Q: What does r2SCAN+U give for monoclinic AlCrO₃ (P2₁/m)?
A: The net magnetic moment μ is 0.00 μB/atom.

Q: What does r²SCAN give for tetragonal FeMn₅Si₂ (P4̄m2)?
A: The maximum local magnetic moment is 3.08 Bohr magnetons, the magnetisation μ0M is 0.38 T and the magnitude of the spin polarization at the Fermi level is 99 %.